| compound | symmetry | method | remark | result |
|---|---|---|---|---|
| SnCe3Cs3Se8 | No. 166 | r²SCAN+rVV10 | - | total magnetic moment per atom 0.15 μB/atom |
| La5RhBi2 | Pnma | r²SCAN+rVV10 | - | formation enthalpy -0.92 eV atom⁻¹ |
| La2Pt3Al4Sn | P-4m2 | r2SCAN meta-GGA | - | optical absorption per unit volume of a small spherical particle in water between 400 and 700 nm 19 μm²/μm³; optical absorption per unit volume of a small spherical particle in water between 700 and 1350 nm 6.1 μm²/μm³ |
| Tm10S19 | P42/n | r²SCAN shifted to the HSE06 gap | 4f levels left out | calculated offset of the absorption onset above the band gap 1.10 eV; absorption threshold for vertical transitions at α = 10 μm⁻¹ 2.48 eV; direct absorption coefficient at 589 nm 0.17 per μm; ideal solar cell efficiency for a 0.5 μm thick absorber with direct absorption only 8.8 % |
| NiPtC6N6 | No. 225 | r2SCAN meta-GGA | - | nickel electric field gradient (Vzz) 0.00 ×10²¹ V/m²; carbon electric field gradient (Vzz) -4.00 ×10²¹ V/m²; quadrupole asymmetry parameter for carbon 0.00; nitrogen electric field gradient (Vzz) -5.85 ×10²¹ V/m²; quadrupole asymmetry parameter for nitrogen 0.00; size of the N NMR quadrupolar coupling CQ 2.89 MHz |
| Ba2Ac2Mn4O11 | Cmmm | HSE06 hybrid DFT | - | calculated Eg^dir 2.36 eV; bandgap calculated with spin–orbit coupling (SOC) 1.50 eV |
| Ni2CrB4 | No. 71 | r2SCAN meta-GGA | - | worst-axis ρ0λ 28.3 ×10⁻¹⁶ Ω m² |
| CuY2B4O10 | No. 14 | r²SCAN+U | - | distance between the nearest boron and oxygen atoms 1.41 angstrom; distance between the nearest copper and oxygen atoms 1.94 angstrom; distance between the nearest yttrium and oxygen atoms 2.21 angstrom |
| TlHo | No. 221 | r2SCAN meta-GGA | - | formation enthalpy -0.43 eV atom⁻¹ |
| ZnCa4O5 | No. 79 | r²SCAN shifted to the HSE06 gap | - | absorption threshold for vertical transitions at α = 1 μm⁻¹ 4.93 eV; calculated offset of the absorption onset above the band gap 0.05 eV; absorption threshold for vertical transitions at α = 10 μm⁻¹ 5.58 eV; direct absorption coefficient at 589 nm 0.00 per μm; ideal solar cell efficiency for a 0.5 μm thick absorber with direct absorption only 0.0 % |
| Ir2PdMgO6 | No. 65 | r2SCAN meta-GGA | - | stiffness coefficient c44 19.0 GPa; stiffness coefficient c55 52.4 GPa; stiffness coefficient c66 96.7 GPa |
| Cd2Mn(PO4)2 | P-1 | HSE06 hybrid DFT | - | highest Mn on-site moment magnitude within atom-centered spheres 4.23 μB |